Simulation summary

r2SCAN+rVV10 gives Ba(OH)Br (space group Pnma) a hole self-trapping energy of 0.89 eV and a depth of the self-trapped hole's level of 2.65 eV.
r²SCAN predicts that BaAg2Cl4 (space group I422) has a hole self-trapping energy of 0.69 eV, a depth of the self-trapped hole's level of 1.63 eV and a hole hopping barrier of 0.13 eV.
r2SCAN+rVV10 gives powellite (CaMoO4) a hole self-trapping energy of 0.40 eV and a depth of the self-trapped hole's level of 1.29 eV.
r2SCAN+rVV10 gives KI (space group P6_3/mmc) a hole self-trapping energy of 0.62 eV, a depth of the self-trapped hole's level of 2.13 eV and a hole hopping barrier of 0.18 eV.
r2SCAN+rVV10 predicts that Y2ScO3Br3 (space group C2/m) has a hole self-trapping energy of 0.47 eV and a depth of the self-trapped hole's level of 1.68 eV.
r²SCAN predicts that K2SbF5 (space group Cmcm) has a hole self-trapping energy of 1.45 eV and a depth of the self-trapped hole's level of 3.19 eV.
r²SCAN predicts that elpasolite Cs2NaScBr6 has a hole self-trapping energy of 0.68 eV and a depth of the self-trapped hole's level of 2.15 eV.
r²SCAN predicts that LuYAl2O6 (space group R3) has a hole self-trapping energy of 0.54 eV and a depth of the self-trapped hole's level of 1.75 eV.
r2SCAN+rVV10 gives NaTl2ScF6 (space group Fm-3m) a hole self-trapping energy of 1.25 eV, a depth of the self-trapped hole's level of 3.24 eV and a hole hopping barrier of 0.57 eV.
r2SCAN+rVV10 gives monoclinic Pb3(PO4)2 a hole self-trapping energy of 0.65 eV and a depth of the self-trapped hole's level of 1.77 eV.
r2SCAN+rVV10 gives BiB3O6 (space group R-3) a hole self-trapping energy of 0.39 eV and a depth of the self-trapped hole's level of 2.22 eV.
r²SCAN gives PON (space group P222_1) a hole self-trapping energy of 0.70 eV and a depth of the self-trapped hole's level of 1.84 eV.
r²SCAN predicts that SrTiF6 (space group R-3m) has a hole self-trapping energy of 1.59 eV and a depth of the self-trapped hole's level of 4.26 eV.
r²SCAN predicts that tetragonal YOCl (space group P4/nmm) has a hole self-trapping energy of 0.58 eV and a depth of the self-trapped hole's level of 1.56 eV.
r²SCAN gives cubic antiperovskite Na3OBr a hole self-trapping energy of 0.62 eV and a depth of the self-trapped hole's level of 1.52 eV.
r²SCAN gives CuBe2O2F (space group P6_3/mmc) (remark: no self-trapped carrier was found) a hole self-trapping energy of 0.00 eV.
r²SCAN gives NaLiSc2O4 (space group R-3m) a hole self-trapping energy of 0.48 eV and a depth of the self-trapped hole's level of 1.51 eV.
r²SCAN gives β-Li2SO4 (space group P21/c) a hole self-trapping energy of 1.14 eV and a depth of the self-trapped hole's level of 2.71 eV.
r²SCAN predicts that BeMoO4 (space group I-4) has a hole self-trapping energy of 0.51 eV and a depth of the self-trapped hole's level of 1.08 eV.
r²SCAN predicts that TaBO4 (space group I4_1/amd) has a hole self-trapping energy of 0.09 eV and a depth of the self-trapped hole's level of 1.01 eV.
r²SCAN predicts that AcOCl (space group P4/nmm) has a hole self-trapping energy of 0.58 eV and a depth of the self-trapped hole's level of 1.57 eV.
r²SCAN predicts that SrLaAlO4 (space group Cmcm) has a hole self-trapping energy of 0.43 eV and a depth of the self-trapped hole's level of 1.57 eV.
r²SCAN predicts that CsBi2F7 (space group Cmmm) has a hole self-trapping energy of 0.60 eV and a depth of the self-trapped hole's level of 2.05 eV.
r²SCAN gives 3R-CuAlO2 (remark: no self-trapped carrier was found) a hole self-trapping energy of 0.00 eV.
r²SCAN predicts that Tl2BeCl4 (space group Pnma) has a hole self-trapping energy of 0.73 eV, a depth of the self-trapped hole's level of 2.02 eV and a hole hopping barrier of 0.31 eV.
r2SCAN+rVV10 gives YVO4 (space group I4_1/amd) a hole self-trapping energy of 0.34 eV and a depth of the self-trapped hole's level of 0.95 eV.
r2SCAN+rVV10 predicts that sapphire (Al2O3) has a hole self-trapping energy of 0.78 eV and a depth of the self-trapped hole's level of 2.28 eV.
r²SCAN predicts that cristobalite-type BAsO4 (space group I-4) has a hole self-trapping energy of 0.92 eV and a depth of the self-trapped hole's level of 2.37 eV.
r²SCAN predicts that YScAl2O6 (space group P2_1/m) has a hole self-trapping energy of 0.46 eV and a depth of the self-trapped hole's level of 1.73 eV.
r²SCAN gives LiBO2 (space group I-42d) a hole self-trapping energy of 0.89 eV and a depth of the self-trapped hole's level of 2.55 eV.
r²SCAN predicts that NaTaO3 (space group R3c) has a hole self-trapping energy of 0.62 eV and a depth of the self-trapped hole's level of 1.86 eV.
r2SCAN+rVV10 gives Zn4B6O12S (space group I-43m) a hole self-trapping energy of 0.57 eV and a depth of the self-trapped hole's level of 1.61 eV.